formula, space group, case, functional, result, measured
hafnium carbide Hf₁₀C₉, P1̄, -, r2SCAN, crystallographic density D_x 12.57 g/cm3; energy relative to competing phases 3 meV/atom; cohesion energy 8.01 eV/atom; density of states at the Fermi level 0.23 per eV per atom, -
TlLa4AlTiTa4O20, P21, -, r2SCAN, crystallographic density D_x 7.63 g/cm3; energy relative to competing phases 54 meV/atom; cohesion energy 7.00 eV/atom, -
uranium vanadium oxide UVO₅, Pbcm, -, r2SCAN+U, crystallographic density D_x 6.63 g/cm3; energy relative to competing phases -13 meV/atom, "density 6.71 g/cm³ (single crystal, X-ray diffraction)"
SbSn₄Te₂, R3̄m, non-spin-polarized, r2SCAN, crystallographic density D_x 6.09 g/cm3; cohesion energy 3.00 eV/atom; density of states at the Fermi level 0.268 per eV per atom, -
cesium scandium telluride Cs₂Sc₉Te₁₂, P3̄1m, -, r2SCAN+rVV10, crystallographic density D_x 5.04 g/cm3; energy relative to competing phases 13 meV/atom; cohesion energy 4.46 eV/atom; density of states at the Fermi level 0.24 per eV per atom, -
Ca2HgSn3As2Se2, P-3m1, -, r2SCAN+rVV10, crystallographic density D_x 5.73 g/cm3; energy relative to competing phases 167 meV/atom; cohesion energy 3.52 eV/atom, -
cesium hafnium rhenium nitride CsHfReN₄, Pna2₁, -, r2SCAN+rVV10, crystallographic density D_x 6.21 g/cm3; energy relative to competing phases 75 meV/atom; cohesion energy 5.77 eV/atom, -
AlGeLiN₄Si, I4̄, -, r2SCAN, crystallographic density D_x 3.90 g/cm3; energy relative to competing phases 21 meV/atom; cohesion energy 5.16 eV/atom, -
potassium iron(III) diphosphate (KFeP₂O₇), P2₁/c, -, r2SCAN+U, crystallographic density D_x 3.05 g/cm3; energy relative to competing phases -42 meV/atom, -
nickel germanide Ni₃Ge₂, P6₃/m, -, r2SCAN, crystallographic density D_x 8.49 g/cm3; energy relative to competing phases 29 meV/atom; cohesion energy 4.58 eV/atom; density of states at the Fermi level 0.61 per eV per atom, -
Cd₃HgSe₄Te₂Zn₂, P4̄m2, -, r2SCAN+rVV10, crystallographic density D_x 6.06 g/cm3; energy relative to competing phases 35 meV/atom; cohesion energy 2.57 eV/atom, -
Ag₇As₁₆CuIn₂₄Se₁₆, P4̄2m, -, HSEsol, crystallographic density D_x 5.73 g/cm3; energy relative to competing phases 8 meV/atom, -
CuGePSe, Pca21, -, r2SCAN, crystallographic density D_x 5.04 g/cm3; energy relative to competing phases 4 meV/atom; cohesion energy 3.64 eV/atom, -
strontium calcium iridium oxide Sr₅CaIr₄O₁₈, Pc, -, r2SCAN, crystallographic density D_x 6.40 g/cm3; energy relative to competing phases 48 meV/atom; cohesion energy 5.09 eV/atom, -
potassium tetratitanate (K₂Ti₄O₉), C2/m, -, r2SCAN+rVV10, crystallographic density D_x 3.50 g/cm3; energy relative to competing phases 1 meV/atom; cohesion energy 6.31 eV/atom, -
GaZr4P2Te4, Pmma, -, r2SCAN, crystallographic density D_x 5.91 g/cm3; energy relative to competing phases 39 meV/atom; cohesion energy 4.90 eV/atom; density of states at the Fermi level 0.38 per eV per atom, -
C₃Mg₅Nb₂O₆Ti₂, P3̄m1, -, r2SCAN, crystallographic density D_x 4.93 g/cm3; energy relative to competing phases 36 meV/atom; cohesion energy 6.13 eV/atom; density of states at the Fermi level 0.12 per eV per atom, -
RuBO3, R-3c, -, r2SCAN, crystallographic density D_x 5.79 g/cm3; energy relative to competing phases 57 meV/atom; cohesion energy 5.95 eV/atom, -
manganese iron silicide Mn₃Fe₂Si₃, P6₃/mcm, -, r2SCAN, crystallographic density D_x 6.15 g/cm3; energy relative to competing phases -14 meV/atom; cohesion energy 4.49 eV/atom; density of states at the Fermi level 0.39 per eV per atom, -
La3B3N, P-1, -, r2SCAN, crystallographic density D_x 5.70 g/cm3; energy relative to competing phases 43 meV/atom; cohesion energy 5.76 eV/atom; density of states at the Fermi level 0.32 per eV per atom, -
β-Mn-type Al₂CMo₃, -, -, HSE06, crystallographic density D_x 7.42 g/cm3; energy relative to competing phases 88 meV/atom, -
elemental cadmium (Cd), Fm3̄m, -, r2SCAN, crystallographic density D_x 8.60 g/cm3; cohesion energy 1.05 eV/atom; density of states at the Fermi level 0.342 per eV per atom, "Cd (P63/mmc): cohesive energy 27 kcal/mol (atomization energy); Cd (hexagonal, P63/mmc): density 8.65 g/cm³ (298 K)"
barium hydroxide iodide (Ba(OH)I), Pnma, -, r2SCAN+rVV10, crystallographic density D_x 4.75 g/cm3; energy relative to competing phases -66 meV/atom; cohesion energy 4.31 eV/atom, -
W3Ru2SiC, Fd-3m, -, r2SCAN, crystallographic density D_x 14.47 g/cm3; energy relative to competing phases 115 meV/atom; cohesion energy 7.11 eV/atom; density of states at the Fermi level 0.55 per eV per atom, -
samarium magnesium germanide Sm₂MgGe₂, Cmmm, -, r2SCAN, crystallographic density D_x 6.61 g/cm3; energy relative to competing phases 48 meV/atom; density of states at the Fermi level 0.49 per eV per atom, -
HgS₂Se₂Zn₃, C2, -, r2SCAN, crystallographic density D_x 5.70 g/cm3; energy relative to competing phases 37 meV/atom; cohesion energy 2.70 eV/atom, -
gallium antimonide GaSb₅, P3m1, -, r2SCAN+rVV10, crystallographic density D_x 6.28 g/cm3; energy relative to competing phases 46 meV/atom; cohesion energy 2.86 eV/atom; density of states at the Fermi level 0.29 per eV per atom, -
Cu2CdSnTe3S, Cm, -, r2SCAN+rVV10, crystallographic density D_x 5.88 g/cm3; energy relative to competing phases 32 meV/atom; cohesion energy 3.25 eV/atom, -
Be₃O₁₂SSi₃Zn₄, P4̄3n, -, r2SCAN, crystallographic density D_x 3.73 g/cm3; energy relative to competing phases -27 meV/atom; cohesion energy 5.49 eV/atom, density 3.66 g/cm³ (genthelvite)
lithium tantalum oxide LiTaO₂, R3̄m, -, r2SCAN, crystallographic density D_x 9.53 g/cm3; energy relative to competing phases 28 meV/atom; cohesion energy 6.34 eV/atom, -
Nb₂O₁₉P₃TaTi₂, P2/c, -, r2SCAN, crystallographic density D_x 4.60 g/cm3; energy relative to competing phases 39 meV/atom; cohesion energy 6.32 eV/atom, -
cobalt nickel silicide CoNi₂Si₆, P3̄m1, -, r2SCAN, crystallographic density D_x 5.00 g/cm3; energy relative to competing phases -10 meV/atom; cohesion energy 5.08 eV/atom; density of states at the Fermi level 0.12 per eV per atom, -